First-principles data

[PBE0] ScGaMgO4 (space group R3m): computed widest gap near the Fermi level = 5.700 eV, computed gap between filled and empty levels = 5.700 eV
[SCAN+rVV10] AgSn2Sb (space group R-3m), (11-20) surface, 8.4 Å film (remark: doubtful: it includes the strain energy of another functional's geometry): surface energy = 0.61 J/m2